Q: What does r2SCAN+rVV10 give for Co<sub>2</sub>FeGa(110) on a MgSiAs<sub>2</sub>(101) substrate (remark: this method failed a lab check: work of separation)?
A: The work of separation is 2.01 J/m^2.

Q: What does r2SCAN+rVV10 give for MgS(100) on a CaGe<sub>2</sub>O<sub>5</sub>(10-1) substrate?
A: The work of separation is 1.09 J/m^2, the minimum interfacial distance is 1.96 Å and the interface dipole is 0.79 eV.

Q: What does r2SCAN+rVV10 give for Ru(0001) on a Mo<sub>2</sub>C(010) substrate?
A: The work of separation is 5.12 J/m^2, the minimum interfacial distance is 2.07 Å and the contact potential across the interface is 0.75 eV.

Task: estimate the r2SCAN with hybrid band edges result for GaN with an a-Ho<sub>0.7</sub>Ta<sub>0.3</sub>O<sub>1.8</sub> overlayer (remark: a learned potential made the glass; 4f levels left out).
Answer: valence-band offset ΔE<sub>v</sub> (barrier for holes from GaN into Ho<sub>0.7</sub>Ta<sub>0.3</sub>O<sub>1.8</sub>) 1.097 eV

Task: estimate the r2SCAN meta-GGA result for SiO<sub>2</sub>/Si(001) rough interface with N substituted for Si (0.84×10¹⁴ atoms/cm²) (remark: another sort of site lies lower; an idealized interface; this method failed its lab check).
Answer: dopant-induced potential step at the SiO<sub>2</sub>/Si interface (positive when SiO<sub>2</sub> bands rise relative to Si) -0.03 eV

Q: What does HSE06 with spin–orbit coupling give for ZnO/Mg0.1875Zn0.8125O on GaN(10−10)?
A: The conduction band offset ΔE<sub>c</sub> (positive if lower in ZnO) is 0.233 eV, the calculated bandgap of ZnO is 2.475 eV and the calculated bandgap of Mg<sub>0.1875</sub>Zn<sub>0.8125</sub>O is 2.847 eV.

Q: What does r2SCAN+rVV10 with HSE06 band edges give for Nb<sub>5</sub>Ge<sub>3</sub>(110) on a MgTe(11-20) substrate (remark: this method failed a lab check: a barrier's change between two metals on one substrate)?
A: The n-SBH is 0.96 eV and the p-SBH is 2.15 eV.

Q: What does r2SCAN+rVV10 give for Y<sub>2</sub>O<sub>3</sub>(110) on a Mo(110) substrate (remark: an idealized interface; this method failed its lab check)?
A: The relaxed-ion inverse interface capacitance is -0.1 m²/F and the interface contribution to EOT (relaxed ions) is -0.1 Å.

Task: estimate the r2SCAN with HSE06 band edges result for HfSi2 on Ge(001).
Answer: n-SBH 0.46 eV and p-SBH 0.19 eV

Q: What does HSE06 with spin–orbit coupling give for In0.8125Ga0.1875Sb/CdTe on InSb(110) (remark: a layer has next to no gap; this method failed a lab check: barrier for electrons)?
A: The conduction band offset ΔE<sub>c</sub> (positive if lower in In<sub>0.8125</sub>Ga<sub>0.1875</sub>Sb) is 0.592 eV.

Q: What does HSE06 with spin–orbit coupling give for a SiGe (Ge fraction 0.40625)/Si heterostructure on a (001) Si<sub>0.5</sub>Ge<sub>0.5</sub> substrate?
A: The conduction band offset ΔE<sub>c</sub> (positive if lower in Si<sub>0.59375</sub>Ge<sub>0.40625</sub>) is -0.339 eV, the valence band offset ΔE<sub>v</sub> (positive if lower in Si) is 0.208 eV, the calculated bandgap of Si<sub>0.59375</sub>Ge<sub>0.40625</sub> is 0.924 eV and the calculated bandgap of Si is 0.793 eV.

Task: estimate the r2SCAN+rVV10 result for cubic GeTe(100) on a Ca<sub>3</sub>SnO(100) substrate.
Answer: work of separation 0.80 J/m^2, minimum interfacial distance 1.86 Å and interface dipole 1.82 eV